PET-MAD-S 1.6 (machine-learned potential) run on AgZnGa2 (Cmcm) finished: volume = 17.9 Å^3/atom